formula	system	theory	remark	C_Q (e²qQ/h) of ⁶⁷Zn [MHz]
InGaZnO4 in a low-density amorphous state at 5.24 g/cm³	Zn atom (bonded to 4 O at 1.88 to 2.21 Å), quenched structure 2, no defects	HSE06 on r2SCAN geometries	such values missed their lab check; a learned potential made the glass; the sign means little, as η is near 1	-32.1